Simulation summary

DFT-PBE predicts that ReMn3 (Pm-3n) has a density of 11.69 g/cm³, an energy above competing phases of 89 meV/atom, a cohesive energy of 4.82 eV/atom and a states at Fermi level of 1.05 per eV per atom.
r2SCAN+rVV10 predicts that orthorhombic Rb₄N₈I₂ (Amm2) has a density of 3.50 g/cm³ and a cohesive energy of 3.75 eV/atom.
r2SCAN+U predicts that cubic Co₆Ba₄O₁₃ (I4̄3m) has a density of 4.41 g/cm³.
r2SCAN+rVV10 gives monoclinic Bi₂Ni (C2/m) a density of 11.22 g/cm³, an energy above competing phases of 2 meV/atom, a cohesive energy of 3.33 eV/atom and a states at Fermi level of 0.46 per eV per atom.
DFT-r2SCAN gives Ba2Mn3ZnP4 (C222) a density of 4.89 g/cm³, an energy above competing phases of 20 meV/atom and a cohesive energy of 3.86 eV/atom.
r2SCAN+rVV10 gives monoclinic LiSbO₂ (C2/c) a density of 4.43 g/cm³, an energy above competing phases of 57 meV/atom and a cohesive energy of 4.25 eV/atom.
DFT-r2SCAN gives orthorhombic Pt₃Th₂Si₅ (Ibam) a density of 11.07 g/cm³, an energy above competing phases of 38 meV/atom, a cohesive energy of 6.21 eV/atom and a states at Fermi level of 0.25 per eV per atom.
DFT-r2SCAN predicts that Ba3AgSi5 (P-62m) has a density of 4.67 g/cm³, an energy above competing phases of 16 meV/atom, a cohesive energy of 4.07 eV/atom and a states at Fermi level of 0.38 per eV per atom.
DFT-r2SCAN predicts that cubic SnMn₂Sc (Fm3̄m) has a density of 6.44 g/cm³, a cohesive energy of 3.61 eV/atom and a states at Fermi level of 0.539 per eV per atom.
DFT-PBE gives SrMgAu (Pnma) a density of 6.37 g/cm³, a cohesive energy of 2.67 eV/atom and a states at Fermi level of 0.60 per eV per atom.
r2SCAN+rVV10 predicts that rhombohedral AuTl₃Se₂ (R3̄c) has a density of 8.58 g/cm³ and a cohesive energy of 3.00 eV/atom.
DFT-PBE predicts that monoclinic NbOCl₂ (C2/m) has a density of 3.10 g/cm³ and a cohesive energy of 5.10 eV/atom.